Simulation summary

| formula | symmetry | theory | result |
|---|---|---|---|
| Ti2Ni2Pt2ZnAl | P-4m2 | DFT (r2SCAN) | Pt–Al nearest-neighbor distance 2.59 Å; Ti–Pt nearest-neighbor distance 2.59 Å; Ni–Zn nearest-neighbor distance 2.61 Å; Ti–Ni nearest-neighbor distance 2.61 Å |
| LaSc3Cu8 | P3m1 | DFT (r2SCAN) | Cu–Cu nearest-neighbor distance 2.46 Å; Sc–Cu nearest-neighbor distance 2.75 Å; La–Cu nearest-neighbor distance 2.99 Å |
| Sc3Co2Ni7 | R-3m | DFT (r2SCAN) | Ni–Ni nearest-neighbor distance 2.38 Å; Co–Ni nearest-neighbor distance 2.39 Å; Sc–Ni nearest-neighbor distance 2.73 Å; Sc–Co nearest-neighbor distance 2.76 Å |
| perovskite RbCuF3 | I4/mcm | r²SCAN+U | Cu–F nearest-neighbor distance 1.88 Å; Rb–F nearest-neighbor distance 2.91 Å |
| GdRh3B2 | P6/mmm | DFT (r2SCAN) | Rh–B nearest-neighbor distance 2.19 Å; Gd–Gd nearest-neighbor distance 3.05 Å |
| Ba2Ca2Ga3 | C2/m | DFT (r2SCAN) | Ga–Ga nearest-neighbor distance 2.66 Å; Ca–Ga nearest-neighbor distance 3.12 Å; Ba–Ga nearest-neighbor distance 3.39 Å |
| C7H6BrNO | P21/c | r²SCAN+rVV10 | H–O nearest-neighbor distance 0.99 Å; C–H nearest-neighbor distance 1.08 Å; C–N nearest-neighbor distance 1.28 Å; C–C nearest-neighbor distance 1.38 Å; C–Br nearest-neighbor distance 1.91 Å |
| MnFe3 | P-6m2 | DFT (r2SCAN) | Fe–Fe nearest-neighbor distance 2.61 Å; Mn–Mn nearest-neighbor distance 2.61 Å |
| Ba3Sc2Ge4O14 | C2 | DFT (r2SCAN) | Ge–O nearest-neighbor distance 1.71 Å; Sc–O nearest-neighbor distance 1.99 Å; Ba–O nearest-neighbor distance 2.50 Å |
| VNiB2 | Pnma | DFT (r2SCAN) | B–B nearest-neighbor distance 1.75 Å; Ni–B nearest-neighbor distance 1.95 Å; V–B nearest-neighbor distance 2.25 Å |
| Cs2NaPbBr5 | Cmc21 | r²SCAN+rVV10 | Na–Br nearest-neighbor distance 2.75 Å; Pb–Br nearest-neighbor distance 2.98 Å; Cs–Br nearest-neighbor distance 3.47 Å |
| SrCuN | C2/c | DFT (r2SCAN) | Cu–N nearest-neighbor distance 1.83 Å; Sr–N nearest-neighbor distance 2.63 Å |
| C15H18O4 | P21 | r²SCAN+rVV10 | H–O nearest-neighbor distance 0.98 Å; C–H nearest-neighbor distance 1.08 Å; C–O nearest-neighbor distance 1.21 Å; C–C nearest-neighbor distance 1.39 Å |
| Pd3Pt3Cu2 | Pmmm | DFT (r2SCAN) | Pd–Cu nearest-neighbor distance 2.71 Å; Pd–Pt nearest-neighbor distance 2.71 Å; Pt–Pt nearest-neighbor distance 2.72 Å |
| NaAsF4 | P21/c | r²SCAN+rVV10 | As–F nearest-neighbor distance 1.77 Å; Na–F nearest-neighbor distance 2.23 Å |
| Li9V5Si2O16 | P-1 | r²SCAN+U | Si–O nearest-neighbor distance 1.79 Å; V–O nearest-neighbor distance 1.93 Å; Li–O nearest-neighbor distance 2.01 Å |
| Na2Li2IrO4 | C2/m | DFT (r2SCAN) | Li–O nearest-neighbor distance 1.91 Å; Ir–O nearest-neighbor distance 2.03 Å; Na–O nearest-neighbor distance 2.32 Å |
| La5CuZn4 | P4/mmm | DFT (r2SCAN) | La–Cu nearest-neighbor distance 3.19 Å; La–Zn nearest-neighbor distance 3.23 Å |
| MoCrNiRu | Pmmm | DFT (r2SCAN) | Cr–Ni nearest-neighbor distance 2.61 Å; Mo–Ru nearest-neighbor distance 2.61 Å |
| Au8Si | I4/mmm | DFT (r2SCAN) | Au–Au nearest-neighbor distance 2.85 Å; Au–Si nearest-neighbor distance 2.86 Å |
| Zr3NiCuAuAl3 | P-6 | DFT (r2SCAN) | Cu–Al nearest-neighbor distance 2.56 Å; Ni–Al nearest-neighbor distance 2.56 Å; Au–Al nearest-neighbor distance 2.60 Å; Zr–Ni nearest-neighbor distance 2.69 Å |
| Ce4GePo3 | I4/mmm | r²SCAN+rVV10 | Ce–Ge nearest-neighbor distance 3.00 Å; Ce–Po nearest-neighbor distance 3.23 Å |
| Os | P63/mmc | DFT (r2SCAN) | Os–Os nearest-neighbor distance 2.68 Å |
| Mn3PaO8 | C2/m | r²SCAN+U | Mn–O nearest-neighbor distance 1.82 Å; Pa–O nearest-neighbor distance 1.99 Å |
| CaMgRh | Pnma | DFT (r2SCAN) | Mg–Rh nearest-neighbor distance 2.69 Å; Ca–Rh nearest-neighbor distance 3.01 Å |
| GaZrBr5 | C2/c | r²SCAN+rVV10 | Zr–Br nearest-neighbor distance 2.59 Å; Ga–Br nearest-neighbor distance 2.93 Å |
| K2Ni3Te4 | Fmmm | r²SCAN+rVV10 | Ni–Te nearest-neighbor distance 2.49 Å; K–Te nearest-neighbor distance 3.67 Å |
| MgNi6As3P | P-6m2 | DFT (r2SCAN) | Ni–As nearest-neighbor distance 2.30 Å; Ni–P nearest-neighbor distance 2.32 Å; Mg–As nearest-neighbor distance 2.78 Å |
| Mg3PdPt2 | P4/mmm | DFT (r2SCAN) | Mg–Pt nearest-neighbor distance 2.72 Å; Mg–Pd nearest-neighbor distance 2.74 Å |
| Ba2HfRuO6 | Fm-3m | DFT (r2SCAN) | Ru–O nearest-neighbor distance 2.01 Å; Hf–O nearest-neighbor distance 2.08 Å; Ba–O nearest-neighbor distance 2.89 Å |
| Rb3Bi2Cl9 | P321 | r²SCAN+rVV10 | Bi–Cl nearest-neighbor distance 2.58 Å; Rb–Cl nearest-neighbor distance 3.32 Å |
| Hf3Co2Rh | P4/mmm | DFT (r2SCAN) | Hf–Co nearest-neighbor distance 2.74 Å; Hf–Rh nearest-neighbor distance 2.80 Å |